First-principles data

When Ta at the Σ3 (112)[1-10] symmetric tilt grain boundary in fcc Cu (substituting for Cu, 3.19 solute atoms per nm²) is calculated with DFT (r2SCAN), the shortest tantalum-copper distance is 2.53 Å, the tantalum solute charge by Bader partitioning is 1.16 e and the expansion normal to the boundary relative to the clean boundary is 0.13 Å.